beta-Si$_{3}$N$_{4}$ (space group #176), gallium-for-silicon substitution, most stable geometry for each charge state
functional: r²SCAN
remark: not checked against measurements
relaxation volume ΔV$_{rel}$ of the -1 charge state, Fermi energy at the valence band edge: 6.6 Å^3
charge-state -1 relaxation volume, Fermi level pinned to the conduction band edge: 4.3 Å^3
rate of change of the formation energy with equibiaxial tensile strain in (001), charge -1, Fermi level at the top of the valence band: -150 meV/%
dE_f/dε for uniaxial stress ∥ [100] (ε > 0 in tension, q = -1, E$_{F}$ = E$_{VBM}$, min. over orientations): -56 meV/%
formation energy change per unit tensile strain under [100] uniaxial stress, highest value over orientations, q = -1, E$_{F}$ at the valence band maximum: -24 meV/%